Simulation summary

Crystal; Space group; Case; Method; Formation energy per atom [eV atom⁻¹]; observed
Ag2BiTaO6; R-3; -; r2SCAN; -1.4; -
MgMnSi2N4; Pc; -; PBE; -0.9; -
CrB-type yttrium monosilicide; -; -; r2SCAN; -0.9; formation enthalpy -135 kJ/mol (298 K)
potassium manganese vanadium chloride K2MnVCl6; R-3; -; r2SCAN+U; -1.9; -
bismuth metasilicate; Cmc21; -; r2SCAN; -2.0; -
alpha-lithium metaborate; -; -; r2SCAN; -2.5; formation enthalpy -1018 kJ/mol (monoclinic)
barium hexathiohypodiphosphate; P21/c; -; r2SCAN; -1.4; -
cesium silver gold telluride CsAg2AuTe2; C2/m; -; r2SCAN; -0.5; -
Pt5P2; C2/c; no spin; PBE; -0.3; -
Cu6PS5Br; R3c; -; HSE06; -0.4; -
SrCaF4; R-3m; -; r2SCAN; -4.2; -
sodium tin nitride NaSnN; P63mc; -; vdW-DF-cx; -0.2; -
scandium titanium iron silicide Sc3TiFe2Si4; Cm; -; PBE; -0.7; -
potassium lanthanum vanadium oxide KLaVO4; P4/nmm; -; r2SCAN+rVV10; -2.9; -
dicalcium magnesium disilicate; P-1; -; r2SCAN; -3.2; Ca2MgSi2O7 (P-421m): formation enthalpy -3876.9 kJ/mol, or -3.3484 eV/atom (298 K)
cesium copper manganese fluoride CsCuMnF6; P-1; -; r2SCAN+U; -2.6; -
AgPS; I-4; -; r2SCANh; -0.2; -
palladium cadmium arsenide Pd5CdAs; P4/mmm; -; r2SCAN; -0.4; -
europium vanadium bromide Eu2VBr6; R-3; -; PBE; -1.6; -
intermetallic MnFe3Al2; C2/m; -; r2SCAN; -0.2; -
Cs4CrP2Te; P2/m; -; r2SCAN+rVV10; -0.7; -
Hf2Co7; C2/m; no spin; r2SCAN; 0.0; -
Ca2BN2Cl; R-3m; -; r2SCAN; -1.8; -
CsNa4Hg; I4/mcm; -; r2SCAN; -0.1; -